Within ωB97M(2)//PBE0-D3(BJ), the gas-phase reaction AlH2(SMe) → AlH + MeSH (remark: not checked against measurements) is found to have a 298 K reaction enthalpy of 219.3 kJ mol⁻¹.

Lu7Te (Cmcm) (r2SCAN structure, axes a < b < c) was studied in HSE (remark: a lower, magnetic state may exist), where its mean Fermi velocity v$_{F}$ equals 2.90 ×10⁵ m/s.

Cl atom transfer from adsorbed SiCl$_{2}$ to the Si-terminated C54-TiSi$_{2}$(111) surface, leaving SiCl* was studied in harmonic transition-state theory on RPBE//rev-vdW-DF2 (remark: the saddle has no imaginary mode on a rigid slab; the surface itself rearranges), where its log10 k$_{fwd}$ (s⁻¹) at 200 °C equals 4.3, its log10 k$_{fwd}$ (s⁻¹) at 300 °C equals 5.7, its log10 k$_{fwd}$ (s⁻¹) at 400 °C equals 6.6, its log₁₀(k_−1/s⁻¹), reverse step, per site with θ = 1 for each reacting adsorbate, T = 300 °C equals 7.8 and its base-10 logarithm of the reactive sticking coefficient at 300 °C equals -0.7.

Within r2SCAN+rVV10, a single Co adatom on Mo(110) with W in a quarter of its top layer (remark: not checked against measurements; functionals disagree on its spin; the added element's arrangement is assumed) is found to have an E$_{d}$ (hopping, easiest direction) of 0.513 eV.

O3 adsorbed on bare β-Mo2N(001) (coverage 0.69 per nm², reacted: split into 3 × O (on Mo), 2 O-O bonds opened) was studied in rev-vdW-DF2 (remark: the same calculation in r2SCAN+rVV10 missed its lab check; the surface is metastable, as it has a lower form; other products may be lower), where its reactive adsorption energy from the gas (negative if exothermic) equals -10.93 eV.

gaseous GeCl3(NHtBu) (name: (tert-butylamino)trichlorogermane) was studied in r2SCAN-D4//ωB97X-D3(BJ) (remark: not checked against measurements; the ion is at best metastable), where its adiabatic ionization energy equals 8.51 eV.

Within HSE, the P21/c monoclinic phase of Hf$_{0.5}$Zr$_{0.5}$O$_{2}$ with Mn dopants at 9.38% of cation sites and charge-neutralizing O vacancies at 4.69% of sites (σ = 0, single SQS configuration, Zr$_{15}$Hf$_{14}$Mn$_{3}$O$_{61}$) (remark: not checked against measurements) is found to have a min(a$_{pc}$, b$_{pc}$, c$_{pc}$) of 5.154 angstrom, an intermediate-length cell edge in the pseudocubic setting of 5.155 angstrom and a longest pseudocubic axis of 5.309 angstrom.

the aqueous oxidation of the Si-Ge bond of Si(OH)3-GeH3 (a cluster model of SiGe) by peracetic acid (3 further explicit waters, etchant at 1 mol/L, multistep oxidation) was studied in LC-ωPBE-D3(BJ)/SMD//B3LYP-D4 (remark: this method missed its lab check; ωB97M-V's barriers for Ge and SiGe are far above those from measured etch rates), where its Δ‡G at 25 °C (greatest increase from the reactants or any preceding local minimum) equals 91.7 kJ mol⁻¹ and its log10 of the pseudo-first-order Eyring rate constant per bond in s⁻¹ at 25 °C and 1 mol/L etchant equals -3.3.